Calculated properties

According to BLYP, a RuNi2Cu(11-20) slab (R3m) (6.4 Å thin film) has a density of states N(E) averaged over approximately E_F ± 0.2 eV of 1.384 states/eV per atom, a spin polarisation near the Fermi level of -29.58 % and a largest local spin magnetic moment μ_spin of 0.617 μ_B.
At the HSE06 hybrid DFT level, TiNi2CuAl2 (Amm2) shows a density of states N(E) averaged over approximately E_F ± 0.2 eV of 0.469 states/eV per atom.
At the DFT (PBEsol) level, a ScPtIn2(0 0 1) slab (Cmcm) (3.8 Å thin film) shows a density of states N(E) averaged over approximately E_F ± 0.2 eV of 1.501 states/eV per atom.
According to DFT (PBEsol), a Ba2Ca7(0001) slab (P-31m) (9.7 Å thin film) has a density of states N(E) averaged over approximately E_F ± 0.2 eV of 1.770 states/eV per atom.